Computed values

formula  space group  case  functional  result
triclinic BiNbO₄  -  Sc(Nb) center (site 1 of 2), site fraction 1/4  DFT-HSE06  computed gap between filled and empty levels 1.924 eV
TiAlN  I4̄m2  vanadium substituting for Ti, site fraction 1/10  DFT-PBEsol  substitution energy 0.6 eV